rev-vdW-DF2 predicts that Ni(Me-amd)2 adsorbed on Ni/Si-terminated NiSi(111) precovered with 3.9 CH3 per nm² (1.54 nm² cell, Me-amd: N,N'-dimethylacetamidinate) (remark: the layer rearranges into a higher form than its reference, and a lower one may exist) has a Bader net charge Q_ads of -1.35 e, a Δφ on adsorption of -1.08 eV and a harmonic ν_max of the adsorbate of 3071 1/cm.
r²SCAN gives W diffusion along the Σ7 (21-30)[0001] symmetric tilt grain boundary in hcp Ru (remark: this method missed its lab check; may depend on the cell's width) a change in diffusion activation energy from bulk to boundary (direction of lowest activation energy) of -2.58 eV and a segregation-corrected activation energy difference, Q_gb + E_seg − Q_bulk (easiest direction) of -2.92 eV.